DFT results

r2SCAN+rVV10 run on K3PaU2Te6 (space group C2/m, #12) finished: DOS(EF) (with SOC) = 0.35 per eV per atom
r2SCAN+SOC run on Ba2GeBi2 (space group P2_1/c, #14) finished: VB spin splitting = 0.00 meV, k-linear spin-splitting coefficient of the valence band = 0.00 eV Å, SOC-induced conduction-band spin splitting = 0.00 meV, conduction-band spin-splitting coefficient α = 0.00 eV Å
r²SCAN run on Sr2CrPt4Ge3 (space group P-4m2) finished: B0 = 109 GPa
r²SCAN run on V6WMo5 (space group Immm) finished: plasma energy = 7.29 eV, rms electron group velocity at EF = 6.89 ×10⁵ m/s, λ × ρ0 = 6.75 ×10⁻¹⁶ Ω m², lowest plasma frequency ωp = 6.82 eV, maximum Drude plasma frequency = 7.71 eV, resistivity–mean free path product along the best axis = 6.07 ×10⁻¹⁶ Ω m²
r2SCAN+rVV10 run on Ba2SiS (space group Cmcm, #63) (remark: metallic, and in good metals electrons carry most of the heat) finished: Pugh's ratio B/G = 1.82, vl = 3.96 km/s, shear wave velocity = 2.23 km/s, average acoustic velocity = 2.48 km/s, TD = 232 K, κL,min = 0.46 W m⁻¹ K⁻¹
r2SCAN+U run on FeGa2O4 (space group I4_1/amd, #141) finished: B0 = 191 GPa
GW (G0W0@r2SCAN) run on ordered Hg0.5Zn0.5S (space group Pmn2_1, #31) finished: computed energy band gap = 1.53 eV
r²SCAN run on Ra4CmIr3O12 (space group C2/m, #12) finished: energy of formation including the spin-orbit interaction = -2.153 eV atom⁻¹
r2SCAN+rVV10 shifted to the HSE06 gap run on C9H10N4O2S (space group P-1) finished: refractive index at 589 nm in a direction 52° from the a axis = 1.65, n (λ = 589 nm, E at 39° to b) = 2.18, n (λ = 589 nm, E at 54° to b) = 3.69
r²SCAN run on Hf4Ru3Rh (space group I4/mmm, #139) finished: C11 = 314 GPa, C12 = 156 GPa, C13 = 138 GPa, C33 = 332 GPa, C44 = 78.4 GPa, C66 = 86.0 GPa
r²SCAN run on K2Am3O6 (space group C2/m) finished: ΔHf = -2.72 eV atom⁻¹
r2SCAN+rVV10 run on PtRh2Te6 (space group P-31m, #162) finished: ħω_p (intraband, unscreened) = 4.72 eV, lowest principal unscreened plasma frequency = 3.90 eV, lowest bulk plasmon energy = 18.99 eV, −ε′/ε″ (633 nm) = 0.01, solar energy absorption of an opaque layer = 42 %, T_vis of a 10 nm film = 21 %
r²SCAN run on Sr2Rh4InGe3 (space group P-4m2) finished: B0 = 113 GPa
r²SCAN run on LaYRh2 (space group Amm2, #38) finished: number of electrons in occupied 5d states per La atom = 2.2, centre of gravity of the occupied La 5d states with respect to the Fermi energy = -2.10 eV, number of electrons in occupied 4f states per La atom = 0.2, centre of gravity of the occupied La 4f states with respect to the Fermi energy = -1.56 eV, number of electrons in occupied 4d states per Y atom = 1.8, centre of gravity of the occupied Y 4d states with respect to the Fermi energy = -2.00 eV
r²SCAN run on Sr2AgO2F (space group R-3m, #166) finished: ΔHf = -2.53 eV atom⁻¹
r²SCAN run on Sc3Au4Al7 (space group C2/m, #12) finished: 3d-projected local density of states at the Fermi level per eV per scandium atom = 0.68, 5d-projected local density of states at the Fermi level per eV per gold atom = 0.059, 3p-projected local density of states at the Fermi level per eV per aluminum atom = 0.20